Calculated properties

We ran r2SCAN on Cs₂SnBr₄Cl₂ (I4/mmm, #139) and found that its E_mix (ref. Cs₂SnCl₆ and Cs₂SnBr₆, both Fm3̄m) is 4.153 meV atom⁻¹.